DFT results

LAK on r2SCAN geometries run on amorphous In-Ga oxide (In:Ga = 1:2), O atom (bonded to 2 In and 2 Ga; 2.84 Å from the defect) at interstitial H (charge -1; as H on metal; nearest metals In at 1.8 Å, Ga at 1.9 Å, Ga at 2.6 Å, In at 2.7 Å and Ga at 3.2 Å) (remark: such values missed their lab check; a learned potential made the glass; usually not the lowest form at this charge) finished: ¹⁷O quadrupole coupling constant (C_Q) = 1.70 MHz
rev-vdW-DF2 run on cyclo[C(CHCH₃)CHCHCHCH] on Ni/Si-terminated NiSi(010) (b < a < c) finished: d(C_ads–Si_surf), shortest = 1.95 angstrom, d(C_ads–Ni_surf), shortest = 2.16 angstrom, d_max(C-C) within the adsorbate = 1.54 angstrom
r2SCAN on HSE06 geometries run on monoclinic HfO₂ (P2₁/c, #14), silicon-for-hafnium substitution neighboring copper in an interstitial position, charge 0, spin 1/2, about C1 symmetry, nucleus: O with 1 Cu at 2.02 Å and 3 Hf at 2.13 to 2.22 Å, 2.02 Å from the atom with the most spin (remark: in a test radical the isotropic part was over 25% off the all-electron value) finished: isotropic hyperfine interaction with the oxygen-17 nucleus = -39.8 MHz, ¹⁷O dipolar hyperfine coupling T (A∥ = a_iso + 2T) = -8.80 MHz
PBE0-D3(BJ)/SMD//B3LYP-D4 run on Si-O bond-breaking reaction between the SiON model cluster Si(OH)₃-OSi(NH₂)₃ and water in aqueous solution, extra explicit H2O: 3, medium: pure water, mechanism: associative (remark: this method missed its lab check) finished: effective activation Gibbs energy at 25 °C (maximum rise above the lowest preceding minimum, reactants included) = 75.3 kJ/mol, log10 of the reaction rate per bond in 1/s from the Eyring equation for pure water at 25 °C = -0.4
B3LYP-D4/C-PCM run on second intermediate in the aqueous cleavage of the Si-H bond of SiH2(OH)-H by OH⁻, 3 further explicit waters, etchant at 1 mol/L, associative path; at this point: with the bond broken and a new group on the center finished: Si(central)–H(leaving) bond length = 3.501 angstrom
r2SCAN ΔSCF on HSE06 geometries run on bilayer of a-Al₂O₃ on top of a-InGa₃Zn₂O₈, Al atom (bonded to 4 O at 1.74 to 1.78 Å; 2.2 Å from the defect's centre; 0.1 Å into the amorphous InGa3Zn2O8 from the interface) at an O vacancy (charge 0; 0.2 Å into the amorphous InGa3Zn2O8 from the interface) in a stack (remark: atoms' shifts narrowly missed their lab check; one small model of the interface; the frozen core made Al's shifts 12% off in test molecules) finished: change in the same atom's Al 2p binding energy on introducing the defect = -0.09 eV
HSE06 ΔSCF on r2SCAN geometries run on amorphous In-Ga oxide (In:Ga = 1:5), Ga atom (with a share of the trapped electrons; neighbours O at 1.95, 1.97 and 2.00 Å; H at 1.77 Å; nearest metal Ga at 2.52 Å; 1.34 Å from the defect) at an O vacancy holding one H (charge -1; as H on metal; the missing O was bonded to 1 In and 2 Ga; nearest metals Ga at 1.3 Å, Ga at 2.0 Å, In at 2.2 Å, Ga at 3.5 Å and Ga at 3.6 Å) (remark: not checked against measurements; a learned potential made the glass; metals trap two of the electrons, and in HSE06 such forms are almost never as stable as charge +1; without the cell's charged background, about 0.2 eV higher per unit of positive charge) finished: ΔBE(Ga 2p) relative to the Ga mean in the defect-free film = -0.78 eV
LDA run on polar orthorhombic HfO₂ (space group 29) with cation-site Sc at 6.25% and compensating O vacancies on 1.56% of the O sublattice, +1% biaxial strain relative to the polar phase's (001) plane, lowest-energy orientation for this phase, one Hf₃₀Sc₂O₆₃ SQS cell (remark: not checked against measurements) finished: relative energy with respect to the ferroelectric Pca2_1 film = -5.4 meV per formula unit